{"formula": "slab model of the tetragonal HfO2 (001) surface (P42/nmc, free-standing, 4 cation layers)", "case": "hkl in the 3.6 × 3.6 × 5.2 Å cell setting, O → 2 F substitution at a coverage of 2 per 25 Å² on each surface", "xc": "one-shot HSE06 on r2SCAN+rVV10 orbitals and geometries", "remark": "not checked against measurements", "energy of the crystal that it was cut from relative to the bulk monoclinic (P21/c) phase [meV per cation]": 155.5}
{"formula": "freestanding (001)-oriented ZrO2 thin film 6 cation layers thick, cut from the ferroelectric orthorhombic Pca2_1 phase", "case": "polar axis ∥ c, NH3 coverage of 2 per 27 Å² cell on each face, face signs from as-cut P", "xc": "r2SCAN+rVV10", "remark": "not checked against measurements", "energy of the crystal that it was cut from relative to the bulk monoclinic (P21/c) phase [meV per cation]": 34.8}
{"formula": "slab model of the tetragonal Hf0.5Zr0.5O2 (112) surface (P42/nmc, free-standing, 8 cation layers)", "case": "indices in the a, b, c = 3.6, 3.6, 5.2 Å setting, Hf/Zr alternating plane by plane, after adsorption of 1 HF per side per 37 Å² cell", "xc": "LDA on r2SCAN+rVV10 geometries", "remark": "not checked against measurements", "energy of the crystal that it was cut from relative to the bulk monoclinic (P21/c) phase [meV per cation]": 84.7}